Crystal & Symmetry & System & Method & Remark & Surface energy [J/m2] \\
\hline
Cd4Te3Se & Pmm2 & (010) surface & r2SCAN+rVV10 & - & 0.4 \\
Zn4PdO6 & C2/m & (110) surface & r²SCAN & - & 0.8 \\
Pt$_{5}$ScSi(111) surface & P4/mmm & - & GGA-PBEsol & - & 2.2 \\
Pd$_{4}$Sb(001) surface & C2/m & - & r²SCAN & - & 1.1 \\
Gd$_{3}$NTe$_{3}$(001) surface & Cmce & - & r2SCAN+rVV10 & - & 0.5 \\
Sr2CdS2F2 & P42/nmc & (104) surface & r²SCAN & - & 0.6 \\
B$_{2}$Tc$_{3}$Th(30$\bar{3}$1) surface & P6/mmm & - & r²SCAN & - & 2.2 \\
FeIrSn(331) surface & F$\bar{4}$3m & - & r²SCAN & - & 1.6 \\
Cl$_{2}$InTl(100) surface & P2$_{1}$3 & - & r²SCAN & - & 0.1 \\
CuMg$_{2}$(101) surface & Fddd & - & r²SCAN & - & 1.0 \\
NbO$_{5}$P(201) surface & Pna2$_{1}$ & - & r²SCAN & - & 1.2 \\
Ba$_{2}$F$_{4}$MoO$_{3}$(11$\bar{1}$) surface & Cc & - & r²SCAN & - & 0.5 \\
LuRu$_{4}$Sc$_{2}$W(110) surface & Fd$\bar{3}$m & - & r²SCAN & - & 2.3 \\
Be$_{2}$S$_{3}$Zn(100) surface & Cmc2$_{1}$ & - & r²SCAN & - & 0.6 \\
Ag$_{12}$AsCd$_{11}$Ga$_{12}$GdTe$_{35}$(110) surface & Cm & - & r2SCAN+rVV10 & - & 0.5 \\
Ba$_{4}$P$_{2}$S(211) surface & I$\bar{4}$2d & - & r2SCAN+rVV10 & perhaps lowered by a distortion & 0.7 \\
MoNiBi4 & P21212 & (101) surface & r2SCAN+rVV10 & - & 0.6 \\
Sr4Zr3Ti3O16 & C2 & (110) surface & r²SCAN & - & 1.2 \\
OTi$_{3}$(20$\bar{2}$1) surface & P6$_{3}$/mmc & - & r²SCAN & - & 2.1 \\
RuTeS & Pbca & (010) surface & r²SCAN & - & 0.9 \\
Al$_{2}$Cu$_{2}$HgTe$_{10}$Zn$_{5}$(041) surface & C2 & - & r2SCAN+rVV10 & - & 0.5 \\
stibiotantalite (O$_{4}$SbTa) & - & (011) facet & r²SCAN & - & 0.9 \\
Hf$_{5}$Pd$_{3}$(110) surface & P4/mmm & - & r²SCAN & - & 1.9 \\
Li3Al3Sb4 & P-42m & (111) surface & r2SCAN+rVV10 & may be polar & 0.7 \\
O$_{6}$PbSn$_{2}$(111) surface & P4$_{2}$/mnm & - & r²SCAN & may be polar & 1.4 \\
K16Hg5Te8 & P4/mmm & (101) surface & r2SCAN+rVV10 & - & 0.3 \\
BCuPt$_{2}$(10$\bar{1}$1) surface & P6$_{3}$/mmc & - & r²SCAN & - & 1.3 \\
Zr2TaWC4 & R-3m & (01-18) surface & r²SCAN & - & 1.6 \\
Hf4Ir2Pd2Sn2SbAs & R3m & (01-15) surface & r²SCAN & may be polar & 1.9 \\
Co$_{5}$Ga$_{2}$La$_{2}$(11$\bar{2}$9) surface & R$\bar{3}$m & - & r²SCAN & - & 1.2 \\
B$_{2}$Ta$_{2}$W(100) surface & P4/mbm & - & r²SCAN & - & 3.9 \\
Mg2Sn5Te8 & P-3m1 & (0001) surface & r²SCAN & - & 0.0 \\